PdIrNb₂Si₂(010) surface (Pmc2₁), slab thickness = 14.6 Å by MACE-MPA-0 (machine-learned potential) → surface energy σ 2.31 J m⁻²
BaZn2AlSn (I4mm) by rMS-RPBEl (remark: doubtful: it includes the strain energy of another functional's geometry) → formation energy from the elements -0.32 eV per atom
IrWHf₂O₈ (Cmmm), neutral Hf vacancy (V_Hf), 24-atom host supercell, chemical potentials taken from the elemental phases by r²SCAN → E_f 8.80 eV
Ba3SrLa4N4Se4 (P1) by PBEsol → cell volume per atom 28.6 Å³ per atom
Cr₂La₂CSi₂ (I4/mmm) by PBEsol → average DOS within approximately ±0.4 eV of the Fermi level 0.895 states/eV per atom
IrPrGe (Pnma) by GAM → maximum site-projected spin moment 2.187 μ_B
CsClF₂(010) surface (Pnnm), slab thickness = 7.6 Å by HSE06 → EA 2.04 eV
A15 trichromium silicide by WC → average DOS within approximately ±0.4 eV of the Fermi level 0.675 states/eV per atom
BiLuO₄ (C2/c) by HSE06 → cell volume per atom 12.7 Å³ per atom
Zr3Nb2Sn3 (P63/mcm), In substituting for Sn, 1 in 12 by mBEEF → average DOS within approximately ±0.4 eV of the Fermi level 0.633 states/eV per atom
monazite-type CaSeO4 (P21/c), F substituting for O (site 4 of 4), 1 in 16 by r²SCAN → energy of substitution -0.57 eV
InPd₂(001) surface (Pnma), slab thickness = 8.2 Å by PBEsol+DMFT → maximum dynamically screened moment of a d shell in the paramagnetic state 0.008 μ_B, largest instantaneous d-shell moment m_inst 0.653 μ_B, effective mass enhancement 1.013
Cr₅V₃ (Im-3m), neutral vanadium vacancy (Vac_V), calculated in a cell of 32 atoms by HSE06 → average DOS within approximately ±0.4 eV of the Fermi level 0.577 states/eV per atom
SnSi₈C (P1), neutral native Sn interstitial (Snᵢ), 30-atom host supercell, chemical potentials taken from the elemental phases by r²SCAN → E_f 2.40 eV
Zn₄CaGe₃ (P4/mmm), Al dopant on a Ge site (Al_Ge) (5-fold site), 1 in every 12 substituted by PBEsol → energy of substitution 0.16 eV
BiLa₃O₃ (C2/m) by MACE-MPA-0 (machine-learned potential) → Hill-averaged shear modulus GH 26.19 GPa, aggregate Young's modulus Y (VRH) 70.24 GPa, Poisson's ratio (Voigt–Reuss–Hill average) 0.341
Fe₅S₄ (I4/m) by PBEsol → formation energy from the elements -0.46 eV per atom
Ti₄N (Cmmm) by r²SCAN → unit-cell edge length a 6.927 angstrom, b lattice parameter 6.976 angstrom, c-axis length 3.017 angstrom, ρ 4.681 g/cm3, nearest-neighbor distance averaged over all atoms 2.063 angstrom, mean nearest-neighbour distance of Ti 2.065 angstrom
TiCu3 (P63/mmc) by EAM (force field) → C11 84.67 GPa, C12 92.92 GPa, C13 42.85 GPa, C33 203.6 GPa, C44 19.03 GPa
Mg2Sc3Ag3 (P-1), neutral Ag-on-Sc antisite (next to 6 Ag, 4 Mg and 4 Sc), 32-atom cell, from the pure elements by r²SCAN → E_f 0.38 eV
Cu₂AgCa₂(100) surface (C2/c), slab thickness = 14.2 Å by AM05 (remark: doubtful: it includes the strain energy of another functional's geometry) → surface energy σ 0.99 J m⁻²
Ni₂KSb₂P₂ (Immm) by PBEsol → elastic Debye temperature θD 264.8 K
PbSn₃Cs₄Br₁₂ (I4/m) by LDA → electron band mass 0.16 m₀
KSr2InBr6 (R3), Te substituting for Br (site 1 of 2), 1 in 18 by r2SCAN+rVV10 → computed maximum bandgap in the neighbourhood of the Fermi energy 2.263 eV, computed gap between the highest occupied and lowest unoccupied levels 0.822 eV